First-principles data

compound & system & method & remark & infrared intensity (per cell, field normal to the surface) [km/mol] \\
\hline
H/Si(100)-(2×1) at 1 ML coverage (one H on each dimerized Si) & band of the antisymmetric Si-O stretch of O bonded to C and Si (mixed with the O-C stretch of CH3 bonded to O; one mode per cell) at the reacting site after the step Si-H* + Si(nPr)(OMe)3 → Si-Si(nPr)(OMe)2* + MeOH, 1.2 nm² cell & rev-vdW-DF2 & not checked against measurements; the product may have lower forms & 1.4 \\
Q³ α-cristobalite SiO$_{2}$(101) surface (4.9 SiOH nm⁻²) & band of the O-H stretch of weakly hydrogen-bonded OH bonded to Si (the higher in wavenumber of 2 such; 2 modes per cell) at the reacting site before the step O-H* + HfCp2Me2 → O-Hf(C5H5)2Me* + CH4, 1.6 nm² cell & r2SCAN+rVV10 & not checked against measurements & 8.4 \\
OH-terminated amorphous InGaZnO$_{4}$ (6.9 OH nm⁻²) & band of the bend of OH bonded to two Zn (one mode per cell) at the reacting site after the step O-H* + O-SiH3* → (O)2SiH2* + H2 (earlier: SiH3(NiPr2) binds at O-H and loses NiPr2 as HNiPr2), 1.2 nm² cell & r2SCAN+rVV10 & not checked against measurements; one small patch, and a learned potential made the glass; the product may have lower forms & 5.8 \\
β-Si$_{3}$N$_{4}$(0001) covered with NH$_{2}$ (6.0 nm⁻²) and NH (6.0 nm⁻²) & band of the symmetric N-H stretch of hydrogen-bonded NH2 bonded to Si (one mode per cell) at the reacting site after the step N-H* + Ru(EtCp)(dmpd) → N-Ru(EtCp)* + Hdmpd (dmpd = 2,4-dimethylpentadienyl), 1.5 nm² cell & PBEsol & not checked against measurements; the product may have lower forms & 20 \\
bare Mo(110) & band of the umbrella of CH3 bonded to Mo and Si (mixed with the antisymmetric deformation of CH3 bonded to Mo and Si; 3 modes per cell) at the reacting site before the step Cl* + SiMe3* → SiMe3Cl (earlier: SiMe3Cl dissociates at its bond to Cl), 1.1 nm² cell & PBEsol & not checked against measurements & 4.5 \\
hydroxyl-terminated monoclinic HfO$_{2}$($\bar{1}$11) with 2.3 terminal and 2.3 bridged OH per nm² & band of the skeletal bend at CH bonded to two C and Hf (the lower in wavenumber of 2 such; 4 modes per cell) at the reacting site after the step O-H* + HfCp2Cl2 → O-Hf(C5H5)2Cl* + HCl, 1.3 nm² cell & PBEsol & not checked against measurements; the product may have lower forms & 3.0 \\